formula & space group & method & result \\
\hline
Ca$_{2}$Au$_{5}$Ga$_{2}$ & No. 123 & DFT-r2SCAN & mean Bader effective charge Q$_{B}$ of Ca 1.46 e; mean Bader effective charge Q$_{B}$ of Au -0.70 e; mean Bader effective charge Q$_{B}$ of Ga 0.29 e \\
TlBiIn$_{2}$Br$_{6}$ & No. 14 & r²SCAN+rVV10 & mean Bader effective charge Q$_{B}$ of Tl 0.69 e; mean Bader effective charge Q$_{B}$ of Bi 1.51 e; mean Bader effective charge Q$_{B}$ of In 0.75 e; mean Bader effective charge Q$_{B}$ of Br -0.62 e \\
Y$_{3}$Ni$_{2}$Cu & No. 123 & DFT-r2SCAN & mean Bader effective charge Q$_{B}$ of Y 1.50 e; mean Bader effective charge Q$_{B}$ of Ni -1.56 e; mean Bader effective charge Q$_{B}$ of Cu -1.37 e \\
Y3TiAl8 & R3m & DFT-r2SCAN & mean Bader effective charge Q$_{B}$ of Y 1.38 e; mean Bader effective charge Q$_{B}$ of Ti 0.87 e; mean Bader effective charge Q$_{B}$ of Al -0.63 e \\
Ba$_{6}$Ga$_{5}$O & No. 167 & DFT-r2SCAN & mean Bader effective charge Q$_{B}$ of Ba 1.11 e; mean Bader effective charge Q$_{B}$ of Ga -1.03 e; mean Bader effective charge Q$_{B}$ of O -1.48 e \\
CaCu2F9 & P321 & DFT-r2SCAN & mean Bader effective charge Q$_{B}$ of Ca 1.72 e; mean Bader effective charge Q$_{B}$ of Cu 1.81 e; mean Bader effective charge Q$_{B}$ of F -0.59 e \\
FrCo2F6 & Imma & r²SCAN+U & mean Bader effective charge Q$_{B}$ of Fr 0.96 e; mean Bader effective charge Q$_{B}$ of Co 1.79 e; mean Bader effective charge Q$_{B}$ of F -0.76 e \\
TiMoAuAl & No. 47 & DFT-r2SCAN & mean Bader effective charge Q$_{B}$ of Ti 1.34 e; mean Bader effective charge Q$_{B}$ of Mo -0.51 e; mean Bader effective charge Q$_{B}$ of Au -2.02 e; mean Bader effective charge Q$_{B}$ of Al 1.20 e \\